Simulation summary

| Crystal | Space group | System | Method | Defect formation energy [eV] |
|---|---|---|---|---|
| Mn2Rh3Ge | P-3m1 | neutral Mn-on-Rh antisite (next to 2 Ge and 6 Mn), 36-atom cell, from the pure elements | MACE-MPA-0 (machine-learned potential) | 1.2 |